DFT results

When Ag5(PO4)Te in P4/nmm is calculated with r2SCAN+rVV10, the density ρ is 7.18 g/cc, the energy relative to the most stable decomposition products is -3 meV per atom and the crystal binding energy relative to isolated atoms is 4.01 eV/atom. When Ir2Si in I4/mmm, tetragonal is calculated with DFT-r2SCAN, the density ρ is 17.00 g/cc, the energy relative to the most stable decomposition products is 183 meV per atom, the crystal binding energy relative to isolated atoms is 6.69 eV/atom and the D(EF) is 0.51 per eV per atom. Experiment gives Ir2Si (Pnma) a density of 17.066 g/cm³ (X-ray). When Tl3TaS4 in Pmn21, orthorhombic is calculated with DFT-PBE, the density ρ is 5.50 g/cc, the energy relative to the most stable decomposition products is 22 meV per atom and the crystal binding energy relative to isolated atoms is 3.97 eV/atom. We ran DFT-r2SCAN on U2Pt2In in P4/mbm and found that its density ρ is 14.40 g/cc, its energy relative to the most stable decomposition products is -18 meV per atom, its crystal binding energy relative to isolated atoms is 5.74 eV/atom and its D(EF) is 1.02 per eV per atom. When beryllium hypophosphite in P41212, tetragonal is calculated with r2SCAN+rVV10, the density ρ is 1.94 g/cc, the energy relative to the most stable decomposition products is 32 meV per atom and the crystal binding energy relative to isolated atoms is 4.35 eV/atom. We ran DFT-r2SCAN on RbKGdTaO5 in P4/nmm, tetragonal and found that its density ρ is 6.04 g/cc, its energy relative to the most stable decomposition products is -7 meV per atom and its crystal binding energy relative to isolated atoms is 6.00 eV/atom. We ran DFT-r2SCAN on BeCN2 in Pna21, orthorhombic and found that its density ρ is 3.32 g/cc and its crystal binding energy relative to isolated atoms is 5.72 eV/atom. When Li2ThF6 in P321, trigonal is calculated with r2SCAN+rVV10, the density ρ is 6.09 g/cc, the energy relative to the most stable decomposition products is 40 meV per atom and the crystal binding energy relative to isolated atoms is 5.54 eV/atom. We ran DFT-r2SCAN on Ra2LuPaO6 in C2/m, monoclinic and found that its density ρ is 9.36 g/cc, its energy relative to the most stable decomposition products is -96 meV per atom and its crystal binding energy relative to isolated atoms is 6.66 eV/atom. We ran DFT-r2SCAN on Be3B11C2 in Cm, monoclinic and found that its density ρ is 2.44 g/cc, its energy relative to the most stable decomposition products is 107 meV per atom, its crystal binding energy relative to isolated atoms is 6.00 eV/atom and its D(EF) is 0.16 per eV per atom. We ran DFT-r2SCAN on Cs2AgGaF6 in R-3m and found that its density ρ is 5.14 g/cc, its energy relative to the most stable decomposition products is 8 meV per atom and its crystal binding energy relative to isolated atoms is 3.93 eV/atom. We ran r2SCAN+U on LiNbO3-type LiUO3 and found that its density ρ is 7.59 g/cc and its energy relative to the most stable decomposition products is -34 meV per atom. We ran r2SCAN+rVV10 on BaZrCl6 in R-3, rhombohedral and found that its density ρ is 3.09 g/cc, its energy relative to the most stable decomposition products is 41 meV per atom and its crystal binding energy relative to isolated atoms is 4.47 eV/atom. In experiments on BaZrCl6 (phase not stated), the density is 3.15 g/cm³ (298 K). When Sc2RhAl3 in Cmcm is calculated with DFT-r2SCAN, the density ρ is 4.43 g/cc, the energy relative to the most stable decomposition products is 27 meV per atom, the crystal binding energy relative to isolated atoms is 4.84 eV/atom and the D(EF) is 0.69 per eV per atom. We ran r2SCAN+rVV10 on K2CuGaCl6 in Fm-3m, cubic and found that its density ρ is 3.09 g/cc, its energy relative to the most stable decomposition products is 62 meV per atom and its crystal binding energy relative to isolated atoms is 3.29 eV/atom. We ran DFT-PBE on magnesium pyrosulfate in P21, monoclinic and found that its density ρ is 2.34 g/cc, its energy relative to the most stable decomposition products is -68 meV per atom and its crystal binding energy relative to isolated atoms is 4.58 eV/atom. We ran DFT-r2SCAN on LaLuSb in I4/mmm, tetragonal and found that its density ρ is 7.95 g/cc, its energy relative to the most stable decomposition products is 49 meV per atom, its crystal binding energy relative to isolated atoms is 4.58 eV/atom and its D(EF) is 0.87 per eV per atom. We ran DFT-PBE on MgF2 in P42/m and found that its density ρ is 1.97 g/cc, its energy relative to the most stable decomposition products is 65 meV per atom and its crystal binding energy relative to isolated atoms is 4.73 eV/atom. When MgF2 (P42/mnm) is measured, the density is 3.18 g/cm³ (Irtran-1) and the cohesive energy is 5.08 eV per atom. When MoSi2N4 in P63/mmc (no spin) is calculated with DFT-r2SCAN, the density ρ is 4.73 g/cc and the crystal binding energy relative to isolated atoms is 5.97 eV/atom. We ran r2SCAN+D3 on ordered Cd0.5Zn0.5Te in R3m, rhombohedral and found that its density ρ is 5.75 g/cc and its energy relative to the most stable decomposition products is 22 meV per atom. We ran r2SCAN+rVV10 on bismuth cobaltite in R-3, rhombohedral and found that its density ρ is 7.61 g/cc, its energy relative to the most stable decomposition products is 85 meV per atom and its crystal binding energy relative to isolated atoms is 4.50 eV/atom. We ran DFT-r2SCAN on barium tetrafluorostannate in P21/c, monoclinic and found that its density ρ is 4.63 g/cc, its energy relative to the most stable decomposition products is 48 meV per atom and its crystal binding energy relative to isolated atoms is 4.76 eV/atom. When BaSnF4 (tetragonal, P4/nmm) is measured, the density is 5.15 g/cm³ (X-ray density). We ran DFT-r2SCAN on Ba2ZnF6 in Cmce, orthorhombic and found that its density ρ is 5.56 g/cc, its energy relative to the most stable decomposition products is -1 meV per atom and its crystal binding energy relative to isolated atoms is 4.87 eV/atom. When NaAlSi3O8 in P1 is calculated with DFT-r2SCAN, the density ρ is 2.37 g/cc and the crystal binding energy relative to isolated atoms is 6.17 eV/atom. Measurements on NaAlSi3O8 (albite, P-1) find a density of 2.61 g/cm³ (298 K).